Calculated properties

amorphous InGaZnO4 of low density (5.53 g/cm³), O atom (neighbours Ga at 1.90 Å (which has 4 O), Zn at 1.95 Å (5 O), In at 2.07 Å (4 O); 2.65 Å from the defect) at an O vacancy holding one H (charge +1; as H on metal; the missing O was bonded to 4 In; nearest metals In at 2.2 Å, In at 2.3 Å, In at 2.5 Å, In at 2.5 Å and Ga at 3.5 Å)
functional: r²SCAN ΔSCF
remark: not checked against measurements; a learned potential made the glass; without the cell's charged background, about 0.2 eV higher per unit of positive charge
ΔE_B(O 1s) with respect to the pristine-film O average: 0.43 eV